Computed values

compound	symmetry	theory	result
GaAl₅P₂Sb₄	Cm	mBJ	effective mass of electrons 0.34 m_e
BaTiO₂S	Pmm2	MACE-MPA-0+D3(BJ) (machine-learned potential)	minimum optical phonon frequency ω_min at the Γ point (imaginary modes negative) -70.01 cm-1